Computed values

[LDA] Bi3SbTe6 [Pm, no. 6] (remark: doubtful: the gap is so narrow that the bands may be inverted): electron effective mass = 0.09 m_e
[LDA] Hg3B2O6 [R-3c, no. 167], atomically thin sheet, 2-layer stack: electron effective mass = 0.64 m_e
[PBE] Na5Li3HfO6 [R3, no. 146]: electron effective mass = 0.47 m_e
[rev-vdW-DF2] SnGeS4 [I41/a], sheet, 1 layer: electron effective mass = 0.31 m_e